DFT-r2SCAN predicts that cleavage along a (111) plane decorated with Cu interstitials in elemental silicon (Si) (Fd-3m) (1.95 Cu per nm² or 1 per 4 primitive cells of the plane, neutral cell, cut between atomic planes 2.36 Å apart, with Cu on the relaxed surface after cleaving) (remark: may depend on the slab's thickness; may be a surface state) has an ionization energy from the highest occupied level of the Cu-containing surface of 4.90 eV.
r2SCAN+rVV10 predicts that the (0001) surface of BN (P63/mmc) (layered hexagonal structure, 19.6 Å slab, relaxed in the 1×1 cell, cut between atomic planes 3.26 Å apart, with B and N outermost on both sides) (remark: may be a surface state) has an ionization energy from the highest occupied level of 6.08 eV.
DFT-r2SCAN predicts that cleavage through a sheet of Ga on Al sites in the (10-10) plane of AlN (P63mc) (wurtzite structure, 1.62 Ga per nm² or 1 per 4 primitive cells of the plane, neutral cell, cut between atomic planes 1.79 Å apart, with Al and N outermost on both sides, with Ga on the relaxed surface after cleaving) (remark: may depend on the slab's thickness; may be a surface state) has an ionization energy from the highest occupied level of the Ga-containing surface of 5.84 eV.
r2SCAN+rVV10 gives the (0001) facet of tungsten(IV) selenide (WSe₂) (P6₃/mmc) (2H polytype, 26.3 Å slab, relaxed in the 1×1 cell, cut between atomic planes 3.25 Å apart, with Se outermost on both sides) (remark: may be a surface state) an ionization energy from the highest occupied level of 5.09 eV.
DFT-r2SCAN predicts that the (10-10) surface of SiC (P63mc) (4H polytype, 16.0 Å slab, relaxed in the 1×1 cell, cut between atomic planes 0.89 Å apart, with Si and C outermost on both sides) (remark: may be a surface state) has an ionization energy from the highest occupied level of 5.23 eV.